DFT results

A15 Nb₃Ge in No. 223, +1.5% uniaxial strain along [110] | r²SCAN | crystallographic density D_x 8.519 g/cm^3 | average nearest-neighbor distance 2.649 Å | maximum distance from Ge to its first-shell neighbors 2.893 Å | mean ε_trans -0.525 %; vs experiment: unstrained Nb3Ge (β-W type, Pm-3n): density = 8.47 g/cm³ (X-ray density)
ZrNbAlC in P-3m1 | r²SCAN | crystallographic density D_x 5.813 g/cm^3 | average nearest-neighbor distance 2.403 Å | length of lattice vector a 3.217 Å | c-axis lattice parameter 14.23 Å | shortest interatomic distance involving Al 2.902 Å
Lu2S3 in C2/c | r²SCAN | crystallographic density D_x 6.204 g/cm^3 | average nearest-neighbor distance 2.639 Å | length of lattice vector a 6.767 Å | b-axis lattice constant 11.35 Å | c-axis lattice parameter 6.613 Å | cell angle beta (conventional cell) 109.9 deg; vs experiment: Lu2S3 (rhombohedral, R-3c): density = 6.26 g/cm³ (298 K)
BiGa₃Se₆ in No. 6 | r2SCAN+D3(BJ) | crystallographic density D_x 5.777 g/cm^3 | average nearest-neighbor distance 2.449 Å | length of lattice vector a 6.842 Å | b-axis lattice constant 3.880 Å | c-axis lattice parameter 9.953 Å | cell angle beta (conventional cell) 104.0 deg
Ni6GeSi2 in P-62m | PBEsol | crystallographic density D_x 8.082 g/cm^3 | average nearest-neighbor distance 2.330 Å | length of lattice vector a 6.432 Å | c-axis lattice parameter 2.758 Å | average distance from the Ni site to the atoms in its nearest-neighbour shell 2.460 Å
ScZrNi₂ in No. 225 | r²SCAN | crystallographic density D_x 6.588 g/cm^3 | average nearest-neighbor distance 2.748 Å | length of lattice vector a 6.347 Å | ⟨d_NN⟩ (Ni site, 8-fold coordination) 2.748 Å
Cs₂TlTaSe₄ in No. 121 | r²SCAN | crystallographic density D_x 5.309 g/cm^3 | average nearest-neighbor distance 2.801 Å | length of lattice vector a 8.710 Å | c-axis lattice parameter 7.975 Å | ⟨d_NN⟩ (Cs site, 4-fold coordination) 3.599 Å
NaSnGaF₆ in No. 143 | rVV10 | crystallographic density D_x 4.448 g/cm^3 | average nearest-neighbor distance 2.042 Å | length of lattice vector a 5.627 Å | c-axis lattice parameter 4.431 Å | ⟨d_NN⟩ (Na site, 6-fold coordination) 2.415 Å
Y₃SbS₂ in No. 71 | r²SCAN | crystallographic density D_x 5.203 g/cm^3 | average nearest-neighbor distance 2.812 Å | length of lattice vector a 4.069 Å | b-axis lattice constant 5.824 Å | c-axis lattice parameter 12.19 Å | ⟨d_NN⟩ (S site, 6-fold coordination) 2.850 Å
VNbSiGe in No. 25 | PBEsol | crystallographic density D_x 6.830 g/cm^3 | average nearest-neighbor distance 2.594 Å | length of lattice vector a 3.088 Å | b-axis lattice constant 3.988 Å | c-axis lattice parameter 4.829 Å | ⟨d_NN⟩ (V site, 12-fold coordination) 2.763 Å
cubic Li3Bi in Fm-3m | PBEsol | crystallographic density D_x 5.202 g/cm^3 | average nearest-neighbor distance 2.877 Å | length of lattice vector a 6.645 Å | avg. distance from Bi to its 8 NNs 2.877 Å; vs experiment: density = 5.03 g/cm³ (cubic, X-ray), a = 6.722 Å (Fe3Si type)
MgGa2Te3Se in P1 | r²SCAN | crystallographic density D_x 4.804 g/cm^3 | average nearest-neighbor distance 2.546 Å | length of lattice vector a 6.083 Å | b-axis lattice constant 6.155 Å | c-axis lattice parameter 7.162 Å | ⟨d_NN⟩ (Te site, 3-fold coordination) 2.692 Å
Sr₄Se₂BrCl₃ in No. 8 | r²SCAN | crystallographic density D_x 3.658 g/cm^3 | average nearest-neighbor distance 2.963 Å | length of lattice vector a 19.45 Å | b-axis lattice constant 4.521 Å | c-axis lattice parameter 7.833 Å | cell angle beta (conventional cell) 113.7 deg
InGa₃SbAs₃ in No. 6 | r²SCAN | crystallographic density D_x 5.421 g/cm^3 | average nearest-neighbor distance 2.520 Å | length of lattice vector a 6.858 Å | b-axis lattice constant 4.140 Å | c-axis lattice parameter 7.233 Å | cell angle beta (conventional cell) 90.21 deg
ordered SiTe₀.₅S₁.₅ in No. 8 | r2SCAN+D3(BJ) | crystallographic density D_x 2.787 g/cm^3 | average nearest-neighbor distance 2.197 Å | length of lattice vector a 11.78 Å | b-axis lattice constant 5.699 Å | c-axis lattice parameter 5.603 Å | cell angle beta (conventional cell) 117.5 deg
TiNbAl₂ in No. 31 | r²SCAN | crystallographic density D_x 4.943 g/cm^3 | average nearest-neighbor distance 2.728 Å | length of lattice vector a 4.582 Å | b-axis lattice constant 5.224 Å | c-axis lattice parameter 5.465 Å | avg. distance from Ti to its 12 NNs 2.862 Å
In2GaAlAs4 in P3m1 | r²SCAN | crystallographic density D_x 5.075 g/cm^3 | average nearest-neighbor distance 2.519 Å | length of lattice vector a 4.152 Å | c-axis lattice parameter 13.72 Å | ⟨d_NN⟩ (As site, 4-fold coordination) 2.554 Å
ScO₂ in No. 2 | r²SCAN | crystallographic density D_x 3.893 g/cm^3 | average nearest-neighbor distance 1.906 Å | length of lattice vector a 3.476 Å | b-axis lattice constant 5.247 Å | c-axis lattice parameter 6.074 Å | average distance from the Sc site to the atoms in its nearest-neighbour shell 2.225 Å
LaHgHfAs₃ in No. 11 | r²SCAN | crystallographic density D_x 8.738 g/cm^3 | average nearest-neighbor distance 2.734 Å | length of lattice vector a 7.849 Å | b-axis lattice constant 3.973 Å | c-axis lattice parameter 9.325 Å | cell angle beta (conventional cell) 103.8 deg
Be₂Cd₃Se₅ in No. 160 | HSE06 | crystallographic density D_x 5.193 g/cm^3 | average nearest-neighbor distance 2.422 Å | length of lattice vector a 4.038 Å | c-axis lattice parameter 50.96 Å | ⟨d_NN⟩ (Cd site, 4-fold coordination) 2.603 Å
ordered Ge₀.₁₂₅Si₀.₈₇₅C in No. 216 | r²SCAN | crystallographic density D_x 3.604 g/cm^3 | average nearest-neighbor distance 1.889 Å | length of lattice vector a 8.764 Å | ⟨d_NN⟩ (Ge site, 4-fold coordination) 1.950 Å
HfTiMo2 in Fm-3m | r²SCAN | crystallographic density D_x 10.29 g/cm^3 | average nearest-neighbor distance 2.799 Å | length of lattice vector a 6.463 Å | ⟨d_NN⟩ (Ti site, 8-fold coordination) 2.799 Å
MoCu3 in P63/mmc | r²SCAN | crystallographic density D_x 9.427 g/cm^3 | average nearest-neighbor distance 2.560 Å | length of lattice vector a 5.317 Å | c-axis lattice parameter 4.123 Å | ⟨d_NN⟩ (Cu site, 12-fold coordination) 2.611 Å
LuSi₂TaO₈ in No. 119 | r²SCAN | crystallographic density D_x 6.919 g/cm^3 | average nearest-neighbor distance 1.709 Å | length of lattice vector a 6.614 Å | c-axis lattice parameter 5.925 Å | ⟨d_NN⟩ (Lu site, 8-fold coordination) 2.255 Å
NaLiClI in No. 9 | r²SCAN | crystallographic density D_x 2.624 g/cm^3 | average nearest-neighbor distance 2.551 Å | length of lattice vector a 8.975 Å | cell angle beta (conventional cell) 124.0 deg | avg. distance from Li to its 2 NNs 2.364 Å | avg. distance from Na to its 2 NNs 2.698 Å
InPd₅As in No. 123 | r²SCAN | crystallographic density D_x 10.60 g/cm^3 | average nearest-neighbor distance 2.595 Å | length of lattice vector a 4.013 Å | c-axis lattice parameter 7.024 Å | ⟨d_NN⟩ (In site, 12-fold coordination) 2.845 Å; vs experiment: a = 3.966, c = 6.931 Å (tetragonal)
Mg₄ZnS₃Se₂ in No. 160 | r²SCAN | crystallographic density D_x 2.957 g/cm^3 | average nearest-neighbor distance 2.442 Å | length of lattice vector a 4.044 Å | c-axis lattice parameter 49.58 Å | ⟨d_NN⟩ (Mg site, 4-fold coordination) 2.487 Å
Ti₃SnO₈ in No. 71 | HSE06 | crystallographic density D_x 5.032 g/cm^3 | average nearest-neighbor distance 1.953 Å | length of lattice vector a 6.013 Å | b-axis lattice constant 6.542 Å | c-axis lattice parameter 6.548 Å | avg. distance from Sn to its 6 NNs 2.042 Å
Ag₂Sc₂S₃Se in No. 5 | r²SCAN | crystallographic density D_x 3.994 g/cm^3 | average nearest-neighbor distance 2.489 Å | length of lattice vector a 13.07 Å | b-axis lattice constant 5.862 Å | c-axis lattice parameter 5.821 Å | cell angle beta (conventional cell) 116.3 deg
SnGe₄C₇ in No. 156 | r²SCAN | crystallographic density D_x 5.858 g/cm^3 | average nearest-neighbor distance 1.823 Å | length of lattice vector a 2.782 Å | c-axis lattice parameter 20.87 Å | ⟨d_NN⟩ (C site, 4-fold coordination) 1.756 Å
BeZn2 in I4/mmm | r²SCAN | crystallographic density D_x 6.334 g/cm^3 | average nearest-neighbor distance 2.477 Å | length of lattice vector a 2.598 Å | c-axis lattice parameter 10.86 Å | ⟨d_NN⟩ (Zn site, 4-fold coordination) 2.477 Å
ordered Mg₀.₅Hg₀.₅S in No. 31 | HSE06 | crystallographic density D_x 4.953 g/cm^3 | average nearest-neighbor distance 2.478 Å | length of lattice vector a 4.107 Å | b-axis lattice constant 8.155 Å | c-axis lattice parameter 5.787 Å | avg. distance from S to its 4 NNs 2.508 Å